## an extra Li atom in amorphous Ga2O3, charge +1, mean over cells' lowest sites
r²SCAN results
remark: a learned potential made the glass
Bader charge on the Li atom: 0.90 e
total magnetic moment: 0 Bohr magnetons

## isolated Li adatom on free-standing 1H-phase monolayer MoS2 with one S vacancy in the top surface, strained biaxially by +2% (tensile), at the site where it settles coming from above
r2SCAN+rVV10 results
Bader charge on the Li atom: 0.91 e
Hirshfeld magnetic moment of Li: 0.01 Bohr magnetons
total magnetic moment: 1 Bohr magnetons
d_min(Li–S): 2.59 Å
d_min(Li–Mo): 2.95 Å

## an extra Li atom in amorphous W2N, relaxed from the largest voids, mean over sites
r²SCAN results
remark: a learned potential made the glass
electrons lost by Li at its resting site (Bader analysis): 0.87 e
atomic volume of Li at its relaxed site from Bader analysis: 2.9 Å^3
μ(Li) at the equilibrium site: 0.0 Bohr magnetons
first-neighbour distance of the Li atom at its local energy minimum: 1.97 Å

## an extra Li atom in amorphous In2O3, charge +1, mean over cells
r²SCAN results
remark: a learned potential made the glass
Bader charge of Li at the transition state of migration: 0.86 e
net spin moment at the migration saddle point: 0 Bohr magnetons
Li nearest-neighbor distance at the top of the migration barrier: 1.73 Å
distortion energy of the amorphous matrix at the saddle point for migration: 1.15 eV

## SiC (No. 216), Li occupying an interstitial site at a (111) extrinsic fault, charge state +1
r²SCAN results
Bader charge of Li at the lowest-energy site in or adjacent to the fault: 0.81 e
NN distance dNN of Li (minimum-energy site at or next to the fault): 1.889 Å
Bader charge on Li in the bulk-like region far from the fault: 0.81 e
dNN(Li) far from the fault: 1.89 Å

## single Li atom on defective monolayer h-BN (free-standing, single B vacancy), where the adatom comes to rest
r2SCAN+rVV10 results
Bader charge on the Li atom: 0.90 e
Hirshfeld magnetic moment of Li: 0.02 Bohr magnetons
total magnetic moment: 2 Bohr magnetons
d_min(Li–N): 1.95 Å

## Li-atom interstitial in amorphous SiCN:H film material with hydrogen concentration of 39 at.%, charge q = +1, average of all cells
r²SCAN results
remark: the glass is a bond-switching model
Bader charge of Li at the transition state of migration: 0.92 e
net spin moment at the migration saddle point: 0 Bohr magnetons
Li nearest-neighbor distance at the top of the migration barrier: 1.92 Å
distortion energy of the amorphous matrix at the saddle point for migration: 0.41 eV

## TiTaN2 (No. 141), Li hopping between interstitial positions, chemically ordered alloy
r²SCAN results
QTAIM (Bader) net atomic charge of Li at the saddle point: 0.80 e
transition-state lithium magnetic moment: 0.0 Bohr magnetons
relaxation volume at the saddle point: 11.7 Å^3
shortest Li-N interatomic distance at the saddle point: 1.72 Å
shortest Li-Ti interatomic distance at the saddle point: 1.91 Å
shortest Li-Ta interatomic distance at the saddle point: 2.19 Å

## GaAs (F-43m), interstitial Li at the coherent twin boundary on (111), a rotation twin, charge +1
r2SCAN (VASP) results
Q_Bader(Li), lowest-energy fault site: 0.9 e
d_min(Li–As) at the minimum-energy site in the fault: 2.636 Å
Bader charge on Li in the bulk-like region far from the fault: 0.9 e
distance from Li to its nearest As neighbor in the bulk-like region far from the fault: 2.497 Å

## lithium interstitial in amorphous Si4O5N2, charge q = 0, average of all cells
r²SCAN results
remark: a learned potential made the glass; charge or spin leaves the guest in some cells
Bader charge of Li at the transition state of migration: 0.93 e
net spin moment at the migration saddle point: 1 Bohr magnetons
Li nearest-neighbor distance at the top of the migration barrier: 1.97 Å
distortion energy of the amorphous matrix at the saddle point for migration: 3.29 eV

## GaP (No. 216), interstitial lithium atom at a (110)-oriented antiphase boundary, after in-plane rigid-body translation from the ideal configuration, in the +1 charge state
r2SCAN (VASP) results
Q_Bader(Li), lowest-energy fault site: 0.9 e
d_min(Li–P) at the minimum-energy site in the fault: 2.385 Å
Bader charge on Li in the bulk-like region far from the fault: 0.9 e
distance from Li to its nearest P neighbor in the bulk-like region far from the fault: 2.393 Å

## 1H-WSe2 monolayer, free-standing, with two side-by-side Se vacancies in the upper Se plane and one Li atom, adsorption site on approach from below
r2SCAN+rVV10 results
Bader charge on the Li atom: 0.90 e
Hirshfeld magnetic moment of Li: 0.00 Bohr magnetons
total magnetic moment: 1 Bohr magnetons
d_min(Li–Se): 2.47 Å

## an extra Li atom in organosilicate glass (SiCOH) with one methyl group to three Si, charge +1, mean over cells' lowest sites
r²SCAN results
remark: the glass is a bond-switching model
Bader charge on the Li atom: 0.92 e
total magnetic moment: 0 Bohr magnetons

## B4 ZnO, complex formed by a Li substitutional on Zn and a Mg substitutional on Zn, charge -1, atom: Li with 4 O at 1.97 to 1.98 Å, part of the defect
r²SCAN results
Li Bader charge q (ground state): 0.86 e

## single Li atom on freestanding 1H-phase MoSe2 monolayer with two Se vacancies on opposite faces at nearest sites, where the adatom comes to rest
r2SCAN+rVV10 results
Bader charge on the Li atom: 0.92 e
Hirshfeld magnetic moment of Li: 0.01 Bohr magnetons
total magnetic moment: 1 Bohr magnetons
d_min(Li–Mo): 2.95 Å

## CdTe (No. 216), lithium on a cadmium site at a coherent twin boundary (CTB) on (111), rotation-type twin, total supercell charge -1
r²SCAN results
Bader charge on Li at the site closest to the fault plane: 0.88 e
nearest-neighbour distance of Li at the site closest to the fault plane: 2.754 Å
Bader charge on Li in the bulk-like region far from the fault: 0.88 e
dNN(Li) far from the fault: 2.75 Å

## lithium interstitial in amorphous WN, largest interstitial voids as initial sites, relaxed, arithmetic mean over sites
r²SCAN results
remark: a learned potential made the glass
electrons lost by Li at its resting site (Bader analysis): 0.88 e
atomic volume of Li at its relaxed site from Bader analysis: 2.9 Å^3
μ(Li) at the equilibrium site: 0.0 Bohr magnetons
first-neighbour distance of the Li atom at its local energy minimum: 1.97 Å

## AlN (P63mc), interstitial Li at the I2 stacking fault on (0001), charge +1
r²SCAN results
Q_Bader(Li), lowest-energy fault site: 0.82 e
nearest-neighbour distance of Li at the lowest-energy site in the fault: 1.842 Å
Bader charge on Li in the bulk-like region far from the fault: 0.84 e
dNN(Li) far from the fault: 1.918 Å

## TaSi2 (No. 180), Li at an interstitial site
r²SCAN results
Bader charge on Li: 0.75 e
Li magnetic moment: 0.0 Bohr magnetons
V_rel: 9.4 Å^3
d_min(Li-Si): 2.07 Å
d_min(Li-Ta): 2.62 Å

## one Li atom on a perfect, vacancy-free 1H-WS2 ML sheet (freestanding), where the adatom comes to rest
r2SCAN+rVV10 results
Bader charge on the Li atom: 0.91 e
d_min(Li–S): 2.38 Å
d_min(Li–W): 3.04 Å

## low quartz (SiO2), complex formed by a Sn substitutional on Si and Li at an interstitial site, charge +1, atom: Li with 4 O at 1.96 to 1.97 Å and 1 Si at 2.57 Å, part of the defect
r²SCAN results
Li Bader charge q (ground state): 0.86 e

## NiSi (Pnma), Li on Ni's site
r²SCAN results
Bader charge on Li: 0.82 e
Li magnetic moment: 0.0 Bohr magnetons
V_rel: 3.0 Å^3
d_min(Li-Si): 2.33 Å
d_min(Li-Ni): 2.58 Å

## wurtzite GaN (No. 186), Li at an interstitial site, charge +1, atom: Li with 3 N at 1.95 Å and 6 Ga at 2.32 to 2.40 Å, part of the defect
r²SCAN results
Li Bader charge q (ground state): 0.81 e